DFT results

baddeleyite-type HfO2, Al–H complex (Al(Hf)–H(i)), N↑ − N↓ equivalent to 1 μB at q = -1 and 0 μB at q = -2, higher-lying local minimum at q = -2 by HISS (remark: one charge is never the lowest (negative U); a lower electronic state was found; depends on the cell's size; such barriers missed their lab check, and real ones can be far lower) → classical capture barrier from the configuration-coordinate curves (electron capture at charge -1) 0.21 eV, Marcus capture barrier (electron capture at charge -1) 0.20 eV
Cu2O(100) with 5.6 bridging OH/nm² (model of native copper oxide), reaction [C4H9S]* + Ru(EtCp)2 → EtCp* + [C4H9S]Ru(EtCp) (Ru(EtCp)2 = bis(ethylcyclopentadienyl)ruthenium) at a full inhibitor layer of butanethiol (bound by BuSH + OH* → C4H9S* + H2O; 5.6 per nm²), lateral cell area 1.43 nm², under 10 Pa of gas by transition-state theory on optB88-vdW//r²SCAN+rVV10 (remark: not checked against measurements; a surface atom is drawn up, over an unknown barrier; an inhibitor lifts off the surface, over an unknown barrier; crowded by its periodic images; from a constrained structure, not a true saddle; the final products' energy is unknown; with estimated vibrations) → log10 of the net rate per site in s⁻¹, ignoring competing reactions (150 °C) -65.3, log10 of the net rate per site in s⁻¹, ignoring competing reactions (250 °C) -52.9, log10 of the net rate per site in s⁻¹, ignoring competing reactions (350 °C) -44.4